| Crystal | Symmetry | Functional | Remark | Result |
|---|---|---|---|---|
| Pb3STeSe | C2/m | PBEsol | doubtful: the gap is so narrow that the bands may be inverted | hole mass (harmonic mean over directions) 0.093 m_e |
| GaInO6SnSr | R3 | SOGGA | doubtful | hole mass (harmonic mean over directions) 3.076 m_e |
| BiS2Se2Tl2Y | P2/m | PBEsol | - | hole mass (harmonic mean over directions) 0.398 m_e; shear modulus (Hill average) 24.84 GPa; Young's modulus (Hill average) 63.24 GPa; highest zone-centre vibration of the computed cell 238.7 cm⁻¹; energy of mixing from YTl2BiS4 and YTl2BiSe4 in the P2/m structure 2.005 meV/atom; Poisson's ratio (Hill average) 0.273 |
| Sc2Se3 | R-3c | AM05 | - | hole mass (harmonic mean over directions) 0.296 m_e |
| Sb4Te4I3Cl | Cm | rVV10 | - | hole mass (harmonic mean over directions) 0.362 m_e; shear modulus (Hill average) 10.99 GPa; Young's modulus (Hill average) 28.38 GPa; Poisson's ratio (Hill average) 0.291 |
| tantalum sulfide (Ta2S5) | C2/c | PBEsol | - | hole mass (harmonic mean over directions) 0.237 m_e; shear modulus (Hill average) 32.95 GPa; Young's modulus (Hill average) 79.86 GPa; Poisson's ratio (Hill average) 0.212; longitudinal speed of sound in a polycrystal 3.859 km/s |
| Cs2CaCdBi2 | P-4m2 | PBEsol | doubtful: the gap is so narrow that the bands may be inverted | hole mass (harmonic mean over directions) 0.477 m_e |
| strontium silver magnesium phosphide (Sr3Ag2Mg2P4) | P-3m1 | PBEsol | doubtful: the gap is so narrow that the bands may be inverted | hole mass (harmonic mean over directions) 0.132 m_e |